K2RhO2F [P-3m1] by HSE06 → theoretical energy band gap 3.23 eV
AgLu$_2$Pd [P4/mmm], +1% uniaxial strain along [110] by r²SCAN → lattice parameter a 3.476 Å, lattice parameter c 6.983 Å, mass density 11.10 g cm⁻³, average nearest-neighbor distance ⟨d$_{NN}$⟩ 2.982 Å, d$_{min}$(Pd–first shell) 2.961 Å, maximum first-shell bond length around palladium 2.987 Å
LaNbO$_8$Zr$_2$ [I$\bar{4}$] by GGA-PBEsol → volume per atom 12.3 Å^3/atom
Sr3Al2O6 [I4/mmm], -0.8% biaxial strain in the (001) plane by GGA-PBEsol → wavenumber of the lowest-lying optical phonon at the Brillouin zone centre (negative if imaginary) 100.1 cm⁻¹, orientation-averaged phonon thermal conductivity at 300 K 8.687 W/m·K, κ$_L$ perpendicular to c at 300 K 9.956 W/m·K, c-axis lattice thermal conductivity at 300 K 6.149 W/m·K, Tr(κ$_L$)/3 at 300 K with zero isotopic mass variance 8.716 W/m·K
ZnGa2STeSe2 [P1] by GGA-PBEsol → heat of formation -0.57 eV per atom
CuTe$_2$Y [R3m] by TPSS (remark: doubtful: the gap is so narrow that the bands may be inverted) → electron effective mass 2.93 m_0
LiLuS2 [I41/amd] by r²SCAN → electron effective mass 0.36 m_0
CSi [P4$_2$/mnm], +1.6% biaxial strain in the (001) plane, other dimensions held by MACE-MPA-0 (machine-learned potential) → energy difference ΔE with respect to the unstrained lattice 8.297 meV atom⁻¹, mean biaxial stress (tension positive) 7.342 GPa
CaCdH$_6$Ru [Cm] by GGA-PBEsol → heat of formation -0.37 eV per atom
Pb6S3SeTe2 [C2/m] by GGA-PBEsol → heat of formation -0.48 eV per atom
Co$_2$NbTi$_8$V [I4/mmm], +1% biaxial strain in the (001) plane by MACE-MPA-0 (machine-learned potential) → energy difference ΔE with respect to the unstrained lattice 1.289 meV atom⁻¹, mean biaxial stress (tension positive) 1.324 GPa
Br$_6$CaGe$_2$ [R$\bar{3}$m] by r²SCAN (remark: doubtful: it includes the strain energy of another functional's geometry) → heat of formation -1.25 eV per atom
SnTi$_3$ [Pmmn], on the lattice of Ti3Al by r²SCAN → average nearest-neighbor distance ⟨d$_{NN}$⟩ 2.777 Å, mean distance between the tin site and the 12 closest atoms 2.869 Å
Ga3BN2As2 [Cm] by r²SCAN → DOS within ~0.2 eV of E$_F$ 0.049 states/eV per atom
B$_2$Bi$_5$Ga$_2$In [R3m] by PET-MAD-S 1.6 (machine-learned potential) → bulk modulus 46 GPa
zircon-type AsGdO$_4$, +1.12% shear strain between [110] and [001] by HSE06 → total magnetic moment per atom 1.17 μB per atom